Calculated properties

We ran BEEF-vdW on rev-vdW-DF2 geometries on an ordered monolayer of the silanetriol C11H26O3Si (O-H* + R-Si(OH)3 → O-Si(OH)2R* + H2O, R = undecyl) on β-Si3N4(0001) with 6.0 OH and 6.0 NH per nm² (2 molecules per nm², 1 per cell) (remark: not checked against measurements; the silanes aren't cross-linked) and found that its SAM formation energy per molecule vs the unfunctionalized surface and gas-phase precursor (negative if exothermic) is -1.33 eV. We ran optB88-vdW on rev-vdW-DF2 geometries on an ordered monolayer of the phosphonic acid C10H6F17O3P (R-PO(OH)2 → RPO3* + H2, R = 1H,1H,2H,2H-perfluorodecyl) on unmodified molybdenum (110) (2.38 molecules per nm², 1 per cell) (remark: not checked against measurements) and found that its SAM formation energy per molecule vs the unfunctionalized surface and gas-phase precursor (negative if exothermic) is -4.37 eV. When an ordered monolayer of the amine C18H39N (R-NH2 → RNH2*, R = octadecyl) on bare α-Al2O3(0001) (5.11 molecules per nm², 1 per cell) is calculated with optB88-vdW on rev-vdW-DF2 geometries (remark: not checked against measurements), the SAM formation energy per molecule vs the unfunctionalized surface and gas-phase precursor (negative if exothermic) is -3.51 eV. When an ordered monolayer of the carboxylic acid C5H10O2 (R-COOH → RCOO* + H*, R = butyl, H* on a surface anion) on adsorbate-free Cu2O(111) (3.23 molecules per nm², 1 per cell) is calculated with optB88-vdW on rev-vdW-DF2 geometries (remark: not checked against measurements; a non-stoichiometric surface may be more stable; includes a rearrangement of the surface), the SAM formation energy per molecule vs the unfunctionalized surface and gas-phase precursor (negative if exothermic) is -2.02 eV. When an ordered monolayer of the aminosilane C15H35NOSi (O-H* + R-SiMe2(NMe2) → O-SiMe2R* + HNMe2, R = 11-hydroxyundecyl) on α-cristobalite SiO2(101) slab with a single-silanol surface coverage of 4.9 per nm² (2.45 molecules per nm², 2 per cell) is calculated with optB88-vdW on rev-vdW-DF2 geometries (remark: not checked against measurements), the SAM formation energy per molecule vs the unfunctionalized surface and gas-phase precursor (negative if exothermic) is -2.03 eV. When an ordered monolayer of the alcohol C4H10O (R-OH → RO* + ½ H2, R = butyl) on unmodified copper (111) (3.64 molecules per nm², 1 per cell) is calculated with optB88-vdW on rev-vdW-DF2 geometries (remark: not checked against measurements), the SAM formation energy per molecule vs the unfunctionalized surface and gas-phase precursor (negative if exothermic) is -0.68 eV. When an ordered monolayer of the thiol C18H38S (R-SH → RS* + ½ H2, R = octadecyl) on unmodified silver (111) (3.97 molecules per nm², 2 per cell) is calculated with optB88-vdW on rev-vdW-DF2 geometries (remark: not checked against measurements; without the metal adatoms that real thiolates bind), the SAM formation energy per molecule vs the unfunctionalized surface and gas-phase precursor (negative if exothermic) is -2.78 eV. We ran optB88-vdW on rev-vdW-DF2 geometries on an ordered monolayer of the alkene C6H12 (Si-H* + R-CH=CH2 → Si-CH2CH2R*, R = butyl) on H/Si(100)-(2×1) (1 H on each dimer atom) (3.38 molecules per nm², 2 per cell) (remark: not checked against measurements) and found that its SAM formation energy per molecule vs the unfunctionalized surface and gas-phase precursor (negative if exothermic) is -1.84 eV. When an ordered monolayer of the thiol C18H38S (R-SH → RS* + H*, R = octadecyl, H* on a surface anion) on bare rutile TiO2(110) (2.61 molecules per nm², 1 per cell) is calculated with BEEF-vdW on rev-vdW-DF2 geometries (remark: not checked against measurements; sensitive to the slab's thickness), the SAM formation energy per molecule vs the unfunctionalized surface and gas-phase precursor (negative if exothermic) is -1.57 eV. We ran optB88-vdW on rev-vdW-DF2 geometries on an ordered monolayer of the phosphonic acid C12H24F3O3P (R-PO(OH)2 → RPO3H* + H*, R = 12,12,12-trifluorododecyl, H* on a surface anion) on bare monoclinic WO3(001) (1.84 molecules per nm², 1 per cell) (remark: not checked against measurements; protons moved, so the layer isn't quite the equation's product) and found that its SAM formation energy per molecule vs the unfunctionalized surface and gas-phase precursor (negative if exothermic) is -3.41 eV. We ran r2SCAN+rVV10 on rev-vdW-DF2 geometries on an ordered monolayer of the thiol C12H26S (R-SH → RS* + H*, R = dodecyl, H* on a surface anion) on adsorbate-free GaN(10-10) (2.43 molecules per nm², 2 per cell) (remark: not checked against measurements) and found that its SAM formation energy per molecule vs the unfunctionalized surface and gas-phase precursor (negative if exothermic) is -3.78 eV. When an ordered monolayer of the phosphonic acid C18H39O3P (R-PO(OH)2 → RPO3* + H2, R = octadecyl) on adsorbate-free TiN(100) (3.74 molecules per nm², 1 per cell) is calculated with rev-vdW-DF2 (remark: not checked against measurements), the SAM formation energy per molecule vs the unfunctionalized surface and gas-phase precursor (negative if exothermic) is -4.12 eV, the reaction energy per unit area relative to the uncoated surface and gas-phase molecules (negative = favorable) is -15.4 eV/nm² and the work function of the bare surface is 3.20 eV. We ran BEEF-vdW on rev-vdW-DF2 geometries on an ordered monolayer of the carboxylic acid C11H5F17O2 (R-COOH → RCOO* + ½ H2, R = 1H,1H,2H,2H-perfluorodecyl) on bare Ru(0001) (2.27 molecules per nm², 1 per cell) (remark: not checked against measurements) and found that its SAM formation energy per molecule vs the unfunctionalized surface and gas-phase precursor (negative if exothermic) is -1.68 eV and its work function of the bare surface is 5.23 eV. We ran optB88-vdW on rev-vdW-DF2 geometries on an ordered monolayer of the phosphonic acid C12H24F3O3P (R-PO(OH)2 → RPO3H* + ½ H2, R = 12,12,12-trifluorododecyl) on bare W(110) (4.72 molecules per nm², 1 per cell) (remark: not checked against measurements) and found that its SAM formation energy per molecule vs the unfunctionalized surface and gas-phase precursor (negative if exothermic) is -4.34 eV. When an ordered monolayer of the thiol C4H10S (R-SH → RS* + ½ H2, R = butyl) on bare Ni(111) (3.85 molecules per nm², 1 per cell) is calculated with BEEF-vdW on rev-vdW-DF2 geometries (remark: not checked against measurements), the SAM formation energy per molecule vs the unfunctionalized surface and gas-phase precursor (negative if exothermic) is -1.37 eV and the work function of the bare surface is 5.28 eV. We ran r2SCAN+rVV10 on rev-vdW-DF2 geometries on an ordered monolayer of the phosphonic acid C12H27O3P (R-PO(OH)2 → RPO3* + H2, R = dodecyl) on unmodified tantalum (110) (5.21 molecules per nm², 2 per cell) (remark: not checked against measurements) and found that its SAM formation energy per molecule vs the unfunctionalized surface and gas-phase precursor (negative if exothermic) is -4.89 eV and its work function of the bare surface is 5.02 eV.